Simulation summary

Compound & System & Functional & Remark & Lowest-energy charge state throughout the monolayer MoS$_2$ gap [e] \\
\hline
interstitial H near the interface of amorphous HfO2 on monolayer MoS2 & 4.3 Å into the amorphous HfO2 from interface 1, bonded to 1 Hf + 1 O at charge +1, bonded to 2 Hf at charge -1 & HISS & one site in one model; shallow levels aren't counted & 1 \\
near-interface O dangling bond back-bonded to two Al for amorphous Al$_2$O$_3$ on monolayer MoS$_2$ & 0.9 Å from interface 2 on the amorphous Al$_2$O$_3$ side & HSE06+D3(BJ) & one site in one model; shallow levels aren't counted; a metastable neutral radical may be missing & -1 \\
O vacancy near the interface of amorphous SiO$_2$ on single-layer MoS$_2$ & interface 1, depth 2.7 Å into a-SiO$_2$, 2 silicon neighbors & TASK & one site in one model; shallow levels aren't counted & 0.00 \\